First-principles data

crystal & case & method & remark & number of contacts per unit area between film O and electrode Ir atoms [per nm²] & minimum distance between O in the film and Ir in the electrode [Å] & mean contact distance between the film's oxygen and the electrode's iridium atoms [Å] & number of contacts per unit area between film Hf and electrode O atoms [per nm²] & minimum distance between Hf in the film and O in the electrode [Å] & mean contact distance between the film's hafnium and the electrode's oxygen atoms [Å] \\
\hline
shorted metal-ferroelectric-metal structure of Pca2_1 Hf$_{0.5}$Zr$_{0.5}$O$_2$(001) with O-terminated IrO$_2$(100) as top and bottom electrodes & 8 cation planes thick, ordered alloy, rutile IrO2 strained to fit the film, abrupt single-domain model, polarization counted from cubic fluorite, with 1/2 N added for each outermost cation at its top interface, polarized away from the top interface, at the interface that the polarization points toward & r²SCAN+rVV10 & not checked against measurements; an electrode reconstructed; the film reconstructed here & 7.6 & 1.91 & 2.02 & 5.0 & 2.03 & 2.12 \\